First-principles data

Crystal; Space group; Case; Theory; Remark; Result
Si3N4; -; recoiling N atom, β-Si3N4 structure, on a threefold axis, bonded to 3 Si, 182-atom cell at 0 K, kicked along [-0.81 1 -0.19 -0.42], 18° from pointing at a bonded neighbour, on a line that passes 0.6 Å from the Si atom 1.6 Å ahead, one trajectory after a recoil of 32.6 eV; r2SCAN molecular dynamics; -; "excess potential energy over the defect-free crystal at t = 26.92 fs 17.68 eV; excess potential energy over the defect-free crystal at t = 38.41 fs 24.62 eV; excess potential energy over the defect-free crystal at t = 57.92 fs 26.12 eV; excess potential energy over the defect-free crystal at t = 87.71 fs 21.27 eV; excess potential energy over the defect-free crystal at t = 130.21 fs 19.70 eV; excess potential energy over the defect-free crystal at t = 197.01 fs 20.36 eV"
Si; Fd-3m; silicon recoil atom, single 11.9 eV recoil event, 4 Si nearest neighbours, 144-atom supercell at 0 K, initial velocity ~3° from [311] and 32° from the vector to one of those neighbours, aimed to miss the Si atom 2.0 Å ahead by 1.2 Å; HSE06 on r2SCAN geometries; not checked against measurements; trajectory's peak potential energy above that of the defect-free crystal 11.10 eV